{"formula": "Ba2CuO4", "sg": "I4/mmm", "case": "V_O[0] center (next to 1 Cu), 35-site supercell", "xc": "r2SCAN", "mean outward NN displacement Δr around the defect [Å]": 0.178, "largest displacement of a host atom [Å]": 0.188}
{"formula": "ZrPt4Au4", "sg": "I4/mmm", "xc": "r2SCAN", "unit-cell edge length a [Å]": 8.521, "c [Å]": 4.143, "density ρ [g cm⁻³]": 18.32, "average nearest-neighbor distance ⟨dNN⟩ [Å]": 2.826, "average distance between Au and its 12 nearest neighbours [Å]": 2.867}
{"formula": "Ba2Ga3Ge", "sg": "P6/mmm", "xc": "HSE06", "formation enthalpy [eV per atom]": -0.58}
{"formula": "TiNb", "sg": "Pm-3m", "case": "(110) face, film 4.6 angstroms in thickness", "xc": "PBEsol", "specific surface energy [J/m²]": 2.05}
{"formula": "CsFeF4", "sg": "Pbcm", "case": "Rb substituting for Cs, 1 in 4", "xc": "r2SCAN", "remark": "not the ground state", "calculated width of the largest electronic gap close to EF [eV]": 1.318, "calculated gap between the highest occupied and lowest unoccupied levels [eV]": 1.318}
{"formula": "WPt6Cu", "sg": "P4/mmm", "case": "Au substituting for Cu, 1 in 4", "xc": "PBEsol", "DOS within ~0.4 eV of EF [states/eV per atom]": 0.730}
{"formula": "La2PdAgGe2", "sg": "P-6m2", "case": "(11-20) face, film 6.6 angstroms in thickness", "xc": "PBEsol", "specific surface energy [J/m²]": 1.30}
{"formula": "ZrIrP", "sg": "P31m", "case": "Ni_Ir center, on 1 of 9 sublattice sites", "xc": "r2SCAN+rVV10", "DOS within ~0.4 eV of EF [states/eV per atom]": 0.472}